Simulation summary

When BaLaRuO₄ [No. 107] is calculated with MACE-MPA-0 (machine-learned potential) (remark: without LO-TO splitting), the top zone-centre optical mode is 586 cm-1.
When Ag₂Al₂STeSe₂ [No. 5] (under biaxial strain of +1% in the (001) plane, other dimensions fixed) is calculated with r2SCAN, the strain energy per atom is 1.959 meV per atom and the mean biaxial stress (tension positive) is 1.222 GPa.
When Cd4ZnS3Te2 [R3m] is calculated with HSE06, the calculated minimum vertical band gap is 0.658 eV.
When NbTi3Sb2P2 [P3m1] (+3% uniaxial strain along [0001], other dimensions held) is calculated with PET-OMat-S (machine-learned potential), the wavenumber of the lowest-lying optical phonon at the Brillouin zone centre (negative if imaginary) is 85.47 cm-1.